| Crystal | Space group | System | Functional | Remark | Result |
|---|---|---|---|---|---|
| wurtzite ZnO | P63mc | P on O's site, net spin 1 μB at charge +6 and 0 μB at charge +5 | r²SCAN | it has rearranged away from the named sites; the same atoms are lower as another defect; an unsure charge correction; one vibration describes it poorly; one charge would lose its carrier to a band; from an extrapolated curve; such values missed their lab check | Huang-Rhys parameter for charge state +6, from the relaxed geometry of charge state +5 63 |
| In-Ga-Zn oxide (amorphous, 10:1:1 metal atomic ratio) | - | O atom (bonded to 3 In and 1 Zn; 3.96 Å from the defect) at interstitial H (charge -1; as a hydroxyl; nearest metals Ga at 2.7 Å, Zn at 2.7 Å, In at 2.8 Å, In at 3.0 Å and In at 3.2 Å) | LAK on r2SCAN geometries | such values missed their lab check; a learned potential made the glass; it may ionize in a larger cell; metals trap two of the electrons, and in HSE06 such forms are almost never as stable as charge +1; includes a lasting rearrangement of the glass | oxygen-17 quadrupolar coupling C_Q -1.26 MHz |
| zinc orthostannate | P4122 | molybdenum substitutional on zinc, at the 4a Wyckoff position with 6 O nearest neighbours, average distance 2.13 Å | HSE06 | a lower state may be missing | zero-phonon energy for electron capture at a centre of charge +3 1.89 eV; E_rel (e⁻ capture at q = +3) 1.00 eV; mean phonon energy ħω for electron capture at q = +3 76 meV; Huang–Rhys factor (lower bound) for electron capture in the +3 charge state 13.2; classical ΔEb for nonradiative electron capture at charge +3 0.20 eV; PL peak position for radiative electron capture by the +3 charge state 0.88 eV |
| fluorinated (001)-oriented m-HfO2 slab with 7.6 bridge-bonded F atoms per nm² | - | surface Hf atom (bonded to 5 O and 2 F, and to O of the adsorbate; 1.4 Å below the adsorbate-free surface's top heavy atom) beside reacted hexafluoroacetylacetone (enol) (split into C5HF6O2 (on Hf) and H (on O)), at a coverage of 0.95/nm² | r2SCAN on r2SCAN+rVV10 geometries | one of several forms of this termination; the surface is metastable, as it has a lower form; other products may be lower | initial-state Bader charge of Hf (no core hole) 2.74 e; Bader charge of Hf with the core hole (hole charge included) 2.91 e |